First-principles data

At the PBEsol level, a neutral Si vacancy (site 1 of 2) in GeSi2N4 (Cc) (28-atom cell) (remark: doubtful) shows a largest on-site spin moment of 0.269 Bohr magnetons.